Computed values

r2SCAN meta-GGA predicts that TaMoO₄ (I4₁md, No. 109) has an energy of formation of -2.54 eV per atom.
r2SCAN meta-GGA predicts that CsAlSi₄Te₁₀ (I4̄, No. 82) has an energy of formation of -0.32 eV per atom.
DFT (PBEsol) predicts that CaNiSi (Pnma, No. 62) has an energy of formation of -0.56 eV per atom.
r2SCAN meta-GGA gives ScGa(BO3)2 (R-3) an energy of formation of -2.81 eV per atom.
r2SCAN+rVV10 gives Cs₂Rb₂PdTe₂Cl₂ (Cmcm, No. 63) an energy of formation of -1.56 eV per atom.
r2SCANh predicts that Sr₃Nd₄O₉ (C2/m, No. 12) has an energy of formation of -3.34 eV per atom.
r2SCAN meta-GGA predicts that Ta3Co8Ni (P4/mmm) has an energy of formation of -0.11 eV per atom.
r2SCAN+rVV10 gives AgMg₂GaTe₄ (I4̄2m, No. 121) an energy of formation of -0.65 eV per atom.
revTPSS predicts that Hf₃Os₂AuHg (Cmmm, No. 65) has an energy of formation of -0.48 eV per atom.
r2SCAN meta-GGA predicts that B2 TiOs (Pm-3m) has an energy of formation of -0.82 eV per atom.
r2SCANh predicts that Nb₁₈O₁₉ (P4/mmm, No. 123) has an energy of formation of -2.25 eV per atom.
r2SCAN meta-GGA predicts that Nb₂AlC MAX phase (P6₃/mmc, No. 194) has an energy of formation of -0.60 eV per atom.
HSE06 hybrid DFT gives BiCdSbO6 (P312) an energy of formation of -1.07 eV per atom.
r2SCAN meta-GGA gives Mg3HgAl4Se10 (C2) an energy of formation of -1.09 eV per atom.
r2SCAN meta-GGA gives SrCaPd (Pnma, No. 62) an energy of formation of -0.49 eV per atom.
r2SCAN meta-GGA gives rankinite (tricalcium disilicate) an energy of formation of -3.30 eV per atom. When it is measured, the formation enthalpy is -3949 kJ/mol (rankinite, 298.15 K).